Calculated properties

compound  symmetry  system  method  remark  result  measured
MgRhH  No. 51  -  DFT-r2SCAN  -  Drude plasma frequency calculated with r2SCAN 4.52 eV; electrical resistivity of a square nanowire 8 nm wide at 300 K (r2SCAN) 21.6 μΩ-cm; phonon contribution to the resistivity at 77 K (Ziman formula, r2SCAN meta-GGA) 1.45 μΩ-cm; r2SCAN phonon-limited TCR at 300 K 0.429 % per K; r2SCAN Drude scattering time τ at 300 K 19.0 fs; ratio of the resistivity along the least conductive direction to that along the most conductive 1.72  -
Hg3Se2Cl2  I213  -  DFT-r2SCAN  without LO-TO splitting  ω_max(Γ) 220 cm-1  -
YAcBr₆  No. 174  temperature: 300  Boltzmann equation in PET-MAD, on a structure that the potential relaxed and DFT didn't  -  relative coherence contribution to the lattice thermal conductivity at 300 K (BTE, machine-learned potential) 21 %; relative contribution of four-phonon processes to the scattering of heat-carrying modes at 300 K, from the Boltzmann transport equation with a machine-learned potential 6 %; cutoff MFP giving half of the total lattice thermal conductivity at 300 K by the BTE with a machine-learned force field 11.5 nm  -
Cs₂RbLuF₆  No. 14  -  DFT-r2SCAN  -  theoretical direct gap E_g^dir 6.13 eV  -
La2CoAlO6  R-3  -  r2SCAN+U  -  total (electronic + ionic) dielectric constant 24.0  -
K₂Cu₃S₃  No. 189  -  DFT-r2SCAN  -  mean atomic volume 23.9 Å^3/atom  -
LuCrC₂  No. 62  -  DFT-r2SCAN  -  net magnetization 0.18 Bohr magnetons per atom  -
C14 LuMg2  P63/mmc  -  DFT-r2SCAN  -  ΔH_f -0.05 eV/atom  -
Rb₂TlH₃S₃  No. 8  -  DFT-HSE06  -  mean atomic volume 26.5 Å^3/atom  -
Mg₂OsSi  No. 194  -  DFT-r2SCAN  -  density ρ 6.58 g/cm^3; atomisation energy per atom 4.32 eV/atom; DOS(E_F) 0.578 per eV per atom  -
PbI2  C2/m  -  r2SCAN, of the electrons alone  -  refr. index 2.501; Δn 0.218  PbI2 (P-3m1): refractive index 2.7
YAlBr₆  No. 146  -  DFT-HSE06  -  theoretical direct gap E_g^dir 4.71 eV  -
Cu₅WPS₈  No. 115  -  DFT-r2SCAN  -  smallest direct gap of the r2SCAN band structure underlying the model 1.13 eV  -
CsCd₄Sb₂I₃  No. 115  -  r2SCAN+rVV10  -  theoretical band-gap energy 1.26 eV  -
Li₄Ba₂AlP  No. 25  -  DFT-r2SCAN  -  ΔH_f -0.41 eV/atom  -
Hf2Ni2GaBi  P-4m2  no spin  DFT-r2SCAN  -  shear elastic modulus 78 GPa; Young's modulus 197 GPa  -
CuCd₂I₅  No. 63  -  r2SCAN+rVV10  -  energy separation between the highest and second-highest valence bands at the VBM k-point 0.00 eV; smallest splitting between the lowest and next conduction bands near the conduction band minimum 0.12 eV; minimum energy spacing between the highest and second-highest valence bands near the band edge 0.00 eV; hole effective mass along the lightest in-plane direction 0.57 m₀; in-plane m*_h,max/m*_h,min 88.2  -
KNa2Ag2Cl5  Immm  -  DFT-r2SCAN  -  mean atomic volume 23.3 Å^3/atom  -
Sr₅(AsO₄)₃Cl apatite  -  -  DFT-r2SCAN  -  net magnetization 0.00 Bohr magnetons per atom  -
RbSbSe2  C2/c  -  DD-r2SCANH with spin-orbit coupling  -  theoretical band-gap energy 2.40 eV  -
LiCd₂Bi  No. 123  -  DFT-r2SCAN  -  mean atomic volume 23.0 Å^3/atom  -
CsRbPtC₂  No. 164  -  r2SCAN+rVV10  -  net magnetization 0.00 Bohr magnetons per atom  -
LuCo₃O₆  No. 12  -  DFT-r2SCAN  -  density ρ 7.10 g/cm^3; energy above the convex hull of competing phases 14 meV per atom; atomisation energy per atom 5.50 eV/atom  -
BaNb₆O₁₆  No. 38  -  r2SCAN with independent particles and HSE06's gap  -  independent-particle electronic dielectric constant 5.28; Abbe no. 17.2; spread of the absorption onset energy E_onset between polarisations 0.17 eV; theoretical maximum solar cell efficiency for a film 500 nm thick 0.2 %; optical absorption coefficient α at 589 nm 0.00 per μm  -